Computed values

compound	case	functional	remark	result
electron-induced dipolar dissociation of gaseous Si(CF3)Cl2 into SiCl2⁺ and CF3⁻	-	ωB97M-V//ωB97X-D3(BJ)	not checked against measurements	thermochemical threshold energy at 0 K 9.41 eV
gaseous ZrCp(NMe2)2⁺	singlet, cation of: (cyclopentadienyl)bis(dimethylamido)zirconium	ωB97X-D3(BJ)	-	shortest Zr-C distance (center to ligand) 2.449 Å; longest Zr-C distance (center to ligand) 2.511 Å; shortest Zr-N distance (center to ligand) 1.973 Å; longest Zr-N distance (center to ligand) 2.008 Å; smallest Cp-Zr-N angle 110 degrees; largest Cp-Zr-N angle 120 degrees